{"formula": "Ru2AlSi", "sg": "Fm-3m", "xc": "r2SCAN", "shear modulus [GPa]": 133, "Young's modulus [GPa]": 341}
{"formula": "Mg2Ti8N11", "sg": "P-1", "xc": "r2SCAN", "shear modulus [GPa]": 183, "Young's modulus [GPa]": 440}